crystal, space group, method, result
yttrium lutetium boride YLuB2, "P-1, triclinic", GGA-PBEsol, density of states within about 0.4 eV of the Fermi level 0.618 states/eV per atom; shear modulus (Hill average) 55.21 GPa; Young's modulus (Hill average) 132.8 GPa; highest zone-centre vibration of the computed cell 961.4 cm⁻¹; energy of mixing from YB and LuB in the Cmcm structure 5.811 meV/atom; Poisson's ratio (Hill average) 0.203
InAl4P2Sb3, R3m, GGA-PBEsol, shear modulus (Hill average) 28.85 GPa; Young's modulus (Hill average) 74.28 GPa; elastic constant C11 97.85 GPa; elastic constant C12 38.86 GPa; elastic constant C13 33.24 GPa; elastic constant C33 119.0 GPa
Sc-Ti-In compound Sc3TiIn4, "I4/mmm, tetragonal", LDA, net magnetic moment 0.1 μB/atom
SnZrCl6, R-3, AM05, hole mass (harmonic mean over directions) 0.999 m_e; shear modulus (Hill average) 8.95 GPa; Young's modulus (Hill average) 20.51 GPa; elastic constant C11 19.18 GPa; elastic constant C12 -1.28 GPa